Calculated properties

1. monoclinic HfO₂ (P2₁/c), Sr replacing Hf (SrHf), charge -1, spin 1/2, about C1 symmetry, nucleus: Hf with 7 O at 2.04 to 2.21 Å, 3.09 Å from the atom with the most spin: HSE06 (remark: this charge is never the stable one) site spin magnetisation (Voronoi-cell integration) -0.004 electrons, integrated d spin density inside the atomic PAW sphere -0.003 electrons
2. Si, Au–Na complex (Au_Si–Naᵢ), charge +1, spin 1/2, about Cs symmetry, nucleus: Si with 4 Si at 2.35 to 2.36 Å, 3.77 Å from the atom with the most spin, mean of 2 alike: PBEsol on HSE06 geometries (remark: the ground state is unsure) site spin magnetisation (Voronoi-cell integration) 0.030 electrons
3. ordered Hf₀.₅Zr₀.₅O₂ (Pc), Mg–W complex (MgHf–WHf), polar orthorhombic phase, Hf and Zr in alternate (001) planes, charge -1, spin 1/2, about C1 symmetry, nucleus: Zr with 7 O at 2.02 to 2.26 Å, 3.44 Å from the atom with the most spin: HSE06 site spin magnetisation (Voronoi-cell integration) 0.004 electrons, s-projected spin magnetization within the atom's PAW sphere 0.002 electrons, integrated d spin density inside the atomic PAW sphere 0.002 electrons
4. beta-SiC, Be replacing Si (BeSi), 3C polytype, charge -1, spin 1/2, about C3v symmetry, nucleus: C with 3 Si at 1.86 Å, with the most spin: r²SCAN on HSE06 geometries site spin magnetisation (Voronoi-cell integration) 0.561 electrons
5. hexagonal La2O3 (P-3m1), N on O's site next to Y on La's site, charge 0, spin 1/2, on the O site with 6 La at a mean 2.73 Å, about Cs symmetry, nucleus: La with 6 O at 2.35 to 2.73 Å and 1 N at 2.87 Å, 2.87 Å from the atom with the most spin: r²SCAN on HSE06 geometries site spin magnetisation (Voronoi-cell integration) -0.002 electrons
6. C (Fd-3m), Ge on C's site next to interstitial C, charge +1, spin 1/2, about C1 symmetry, nucleus: C with 4 C at 1.50 to 1.56 Å, 2.28 Å from the atom with the most spin: r²SCAN on HSE06 geometries site spin magnetisation (Voronoi-cell integration) 0.039 electrons